Calculated properties

rev-vdW-DF2 gives the band of the Hf-O stretch of O bonded to C and Hf (mixed with the O-C stretch of CH3 bonded to O; 2 modes per cell) at the reacting site before the step O-Hf(OMe)3* + H2S → O-Hf(OMe)2(SH)* + MeOH (earlier: Hf(OMe)4 monomer binds at O-H and loses OMe as MeOH) on α-cristobalite SiO2(101) with a single-silanol density of 4.9 nm⁻² (cell area 1.6 nm²) an average bond length for the stretching mode of 1.963 Å.